Calculated properties

FeCoNi<sub>3</sub> (space group Cmcm, #63) by LDA -> net magnetic moment μ 1.22 Bohr magnetons per atom
Mn<sub>5</sub>PtNi<sub>6</sub> (space group Pmmm, #47), neutral O interstitial, cell size N<sub>atoms</sub> = 24 by PBEsol+DMFT -> largest lasting magnetic moment of any d shell in the paramagnetic regime 3.494 μB, largest unscreened (instantaneous) d-shell local moment 3.673 μB
Cs<sub>2</sub>MgZnAg<sub>2</sub>S<sub>4</sub> (space group C222, #21) by PBEsol (remark: doubtful) -> average electron effective mass 0.42 m₀
CsRbInBr<sub>5</sub> (space group Pmmm, #47) by PBEsol+D3 (remark: doubtful) -> hole effective mass (harmonic mean over directions) 1.003 m₀